{"compound": "Li2AlRhS4", "space_group": "P2/c", "method": "r²SCAN", "V/N [Å³ per atom]": 15.8}
{"compound": "CaZn2P2", "space_group": "P-3m1", "system": "start: r²SCAN", "method": "G0W0@r²SCAN", "minimum over k of E_c(k) − E_v(k) in r2SCAN-based G0W0 [eV]": 2.04, "energy difference between the lowest direct and fundamental quasiparticle gaps (G₀W₀, r²SCAN starting point) [eV]": 0.30}
{"compound": "BaCdSb2", "space_group": "Imm2", "method": "r²SCAN+rVV10", "net magnetization [μB/atom]": 0.00}
{"compound": "Sr2RuO3Cl", "space_group": "P4/nmm", "method": "r²SCAN+rVV10", "E_form [eV per atom]": -2.32}